Within rev-vdW-DF2//r2SCAN+rVV10, the reaction MoCl5 → MoCl5* (between the inhibitors) at a full inhibitor layer of butylamine (bound by BuNH2 → C4H10N* + ½ H2; 5.9 per nm²), less one molecule per cell, on bare (110) face of molybdenum (1.54 nm² supercell) (remark: not checked against measurements; the adsorbed precursor is ionized, so this holds only at about one per cell; the top may be a constrained point on the way into the layer) is found to have a transition-state energy relative to the adsorbed state of 0.76 eV.
Within PBEsol ΔSCF on r2SCAN+rVV10 geometries, an S atom (bonded to 2 H, and to Si of the surface) of intact adsorbed H2S on dried a-SiO2 with strained, exposed Si atoms and 1.4 free OH groups per nm² (surface coverage 0.69 nm⁻²) (remark: not checked against measurements; one small patch, and a learned potential made the glass; the surface is metastable, as it has a lower form) is found to have a S 2p3/2 BE shift from S with 2 bonded H neighbors in H2S vapor of 1.41 eV.
layer of I adatoms on the Si-terminated (111) surface of NiSi2 (surface cell area 1.15 nm²) was studied in rev-vdW-DF2, where its φ (coverage 0.9 nm⁻²) equals 4.91 eV, its mean Bader charge per adsorbate at 0.9 per nm² equals -0.43 e, its φ (coverage 1.7 nm⁻²) equals 5.06 eV, its mean Bader charge per adsorbate at 1.7 per nm² equals -0.43 e, its φ (coverage 2.6 nm⁻²) equals 5.20 eV and its mean Bader charge per adsorbate at 2.6 per nm² equals -0.42 e.
an unsupported 3-cation-layer (001) slab cleaved from ferroelectric o-HfO2 (Pca21) (c as polar axis, positive polar surface functionalized with OH⁻ and negative one with H⁺, areal density 1 per 26 Å² each) was studied in r2SCAN+rVV10 (remark: the same calculation in HSE06 missed its lab check; sensitive to the arrangement of H; the k-mesh can miss a band edge), where its ionization energy (IE) from the bulk VBM at the face with positive polarization charge equals 6.99 eV and its E_vac − E_VBM(bulk) at the negative polar surface equals 7.23 eV.
an isolated system of one neutral beryllium atom and one neutral rhodium atom (lowest state found, impact parameter b = 0, vs. Ecm) was studied in scalar-relativistic ωB97M-V (remark: not checked against measurements), where its classical turning point at 1000 eV equals 0.356 Å and its classical turning point at 3000 eV equals 0.2182 Å.
The reaction Al(OCH3)* + F* + Si(CH3)3(OCH3)(g) → Al(OCH3)2* + SiF(CH3)3(g) at a top Al atom (originally bonded to 4 F and 2 O) on AlOF in amorphous form (with surface reconstruction, 1.39 nm² surface cell) was studied in RPBE//r2SCAN+rVV10 (remark: not checked against measurements; one site of one small amorphous model), where its reaction energy of the ligand's uptake equals -0.44 eV.
CaNi4Sn2 (I4/mcm) (DFT-r2SCAN optimised crystal structure) was studied in r2SCAN, where its G/A (ballistic) across (001) equals 0.579 ×10¹⁵ S/m², its G/A (ballistic) across (100) equals 0.379 ×10¹⁵ S/m², its G/A (ballistic) across (110) equals 0.369 ×10¹⁵ S/m², its G/A (ballistic) across (101) equals 0.519 ×10¹⁵ S/m² and its G/A (ballistic) across (111) equals 0.472 ×10¹⁵ S/m².
Within transition-state theory on optB88-vdW//r2SCAN+rVV10, the reaction HfCl4 → HfCl3* + Cl* at a full inhibitor layer of butanethiol (bound by BuSH → C4H9S* + ½ H2; 6.1 per nm²), less one molecule per cell, on bare (0001) face of cobalt (1.47 nm² surface unit cell, gas-phase pressure of 10 Pa) (remark: not checked against measurements; from a constrained structure, not a true saddle; the product can fall back, so it assumes a further step that takes 1 s; the top may be a constrained point on the way into the layer; with estimated vibrations) is found to have a log10 of the site-normalised net rate (s⁻¹) at 150 °C, parallel reactions not considered of -10.0, a log10 of the site-normalised net rate (s⁻¹) at 250 °C, parallel reactions not considered of -10.5 and a log10 of the site-normalised net rate (s⁻¹) at 350 °C, parallel reactions not considered of -10.8.
Within PBEsol on HSE06 geometries, substitutional Te in Si (charge +1, spin 1/2, about Td symmetry, nucleus: Te with 4 Si at 2.64 to 2.65 Å, part of the defect, 2.64 Å from the atom with the most spin) (remark: probably depends on the cell's size; sensitive to the k-mesh) is found to have a N↑ − N↓ in the atom's Voronoi cell of 0.025 electrons.
the gas-phase reaction AsH2(NEt2) → AsH + HNEt2 was studied in CCSD(T)//PBE0-D3(BJ) (remark: not checked against measurements), where its reaction enthalpy ΔHr at T = 298 K equals 116.9 kJ mol⁻¹.
Within rev-vdW-DF2//r2SCAN+rVV10, the reaction SiH2Cl2(g) → SiHCl2* + H* (dissociative adsorption) at the two atoms of one dimer (bare Ge and bare Ge) on clean Ge(001)-2×1, strained by −3.0% in its plane (2.41 nm² cell) (remark: r2SCAN+rVV10 missed its lab check on barriers) is found to have a forward reaction barrier from the adsorbed state of 0.66 eV, an ETS − E(separated reactants) of 0.27 eV, a backward reaction barrier of 1.65 eV and an overall barrier height, largest energy difference between any state and a later, higher one of 0.66 eV.
Within rev-vdW-DF2//r2SCAN+rVV10, the reaction Mo(C6H6)2 → Mo(C6H6)* + C6H6 on Cu2O(100) with 5.6 bridging OH per nm² (a model of copper's native oxide) (1.43 nm² cell) (remark: not checked against measurements; a structure isn't fully relaxed) is found to have a ΔE_rxn (separated reactants → separated products) of 0.34 eV and a ΔE_rxn (separated reactants → separated products, surface annealed) of 0.09 eV.